First-principles data

Within r2SCAN+U, K4Ni3O6 in P1, No. 1 is found to have a magnetic moment of 0.00 Bohr magnetons per atom.
Within r2SCAN meta-GGA, RbRuS2 in C2/c, No. 15 is found to have a magnetic moment of 0.00 Bohr magnetons per atom.